At the r²SCAN level, Cr interstitial migration in anatase TiO2 (I41/amd) (path: the lowest for long-range travel, charge +3) (remark: a rival form or path lies close; the supercell may bias an open shell's anisotropy; not checked against measurements) shows a dE_m/dε for in-plane biaxial strain, (001) plane (ε > 0 in tension) of 69 meV/%, a smallest signed change in migration barrier per unit tensile strain over all orientations, uniaxial stress along [100] of -39 meV/% and a highest change in migration barrier per unit tensile strain over all orientations, uniaxial stress along [100] of 95 meV/%.